* baddeleyite-type HfO$_2$, complex formed by an O-site vacancy and La at the Hf position (V$_{O}$–La$_{Hf}$), charge-state-specific ground-state geometry: HSE (remark: not checked against measurements) change in formation energy at a hydrostatic volume change of -1.5% (charge +1, Fermi level at the valence band top) 145 meV, change in formation energy at a hydrostatic volume change of +1.5% (charge +1, Fermi level at the valence band top) -177 meV, change in formation energy at -2% biaxial strain in the (001) plane (charge +1, Fermi level at the valence band top) 195 meV, change in formation energy at +2% biaxial strain in the (001) plane (charge +1, Fermi level at the valence band top) -306 meV, change in formation energy at -1% strain under uniaxial stress along [100] (charge +1, Fermi level at the valence band top) -1 meV, change in formation energy at +1% strain under uniaxial stress along [100] (charge +1, Fermi level at the valence band top) -14 meV